Simulation summary

amorphous 3:1:1 indium-gallium-zinc oxide, O atom (bonded to 1 In, 1 Ga and 1 Zn; 2.71 Å from the defect) at interstitial H (charge -1; as H on metal; nearest metals In at 1.7 Å, Ga at 2.4 Å, Ga at 2.9 Å, In at 2.9 Å and In at 3.2 Å) by HSE06 on r²SCAN geometries (remark: such values missed their lab check; a learned potential made the glass; usually not the lowest form at this charge) → electric quadrupole coupling constant C_Q of the O-17 nucleus 6.45 MHz
free-standing Hf0.5Zr0.5O2 slab (parent phase: non-polar orthorhombic Pbcn, orientation: (100), cation layers: 6), Miller indices referred to a 4.9 × 5.7 × 5.2 Å cell, alternating Hf and Zr planes, 2 H2O adsorbed per 30 Å² cell on each surface by LDA on r²SCAN+rVV10 geometries (remark: the same calculation in r2SCAN+rVV10 missed its lab check; the bare film is only metastable) → adsorption energy per H2O relative to the bare film (negative if favorable) -2.244 eV
Ru in place of Si at the coincidence-lattice heterointerface of C54 TiSi2(001) and body-centred cubic Ta(110), solute coverage of one atom per 1.18 nm², 6 surface cells matched to 15, twisted by 10.7°, Ta under 1.6% and 0.2% strain, shortest axis taken as a and longest as c by r²SCAN (remark: not checked against measurements; an idealized interface, with no sites tried inside the Ta) → solute binding energy at the most stable site relative to a substitutional site in bulk TiSi2, negative if bound -2.43 eV
tetragonal SrTiO3 (I4/mcm), Re on Ti's site, charge +2, spin 1/2, about C1 symmetry, nucleus: Sr with 12 O at 2.64 to 2.94 Å, 3.43 Å from the atom with the most spin by PBEsol on HSE06 geometries (remark: some of the distortion may be the host's own) → CQ(⁸⁷Sr) 10.1 MHz, net spin within the atom's Voronoi cell 0.002 electrons
monoclinic zirconia (P21/c), complex formed by zirconium-site titanium and zirconium-site germanium, charge +1, spin 1/2, about C1 symmetry, nucleus: Ti with 7 O at 1.84 to 2.44 Å, part of the defect, 2.02 Å from the atom with the most spin by PBEsol on HSE06 geometries (remark: transition-metal guests' couplings missed their lab check; a lower, rearranged state exists) → A_iso(⁴⁷Ti) 2.93 MHz, ⁴⁷Ti anisotropic hyperfine coupling b (A∥ = a + 2b) -0.14 MHz
amorphous Al2SiO5 network, one Ne atom, lowest-energy interstitial site of one cell, centre 2.54 Å from the nearest pristine host atom, shortest contact with the host Ne···O 2.61 Å by rev-vdW-DF2 on r²SCAN+rVV10 geometries (remark: not checked against measurements; a learned potential made the glass) → energy of solution from the gas phase (negative if energetically favourable) 0.17 eV
indium zinc oxide (amorphous, 1 In per 5 Zn), O atom (bonded to 4 Zn; 2.98 Å from the defect) (the lower in coupling of 2 such) at interstitial H (charge -1; as a hydroxyl; nearest metals Zn at 2.3 Å, Zn at 2.5 Å, Zn at 2.5 Å, Zn at 2.5 Å and In at 2.8 Å) by HSE06 on r²SCAN geometries (remark: such values missed their lab check; a learned potential made the glass; it may ionize in a larger cell; metals trap two of the electrons, and in HSE06 such forms are almost never as stable as charge +1; includes a lasting rearrangement of the glass) → electric quadrupole coupling constant C_Q of the O-17 nucleus -2.90 MHz
HfO2/SiO2 bilayer on (001) silicon, added S atom (bonded to 1 H at 1.34 Å and 1 Si at 2.13 Å with an angle of 97°; 0.4 Å into the amorphous SiO2 from the Si/SiO2 interface at the channel's upper face) at a Si dangling bond (backed by two Si and one O) with added SH (charge 0; at the Si/SiO2 interface at the channel's upper face) in a stack by HSE (remark: one small model of the interface) → IAO atomic charge of sulfur in the electronic ground state -0.26 e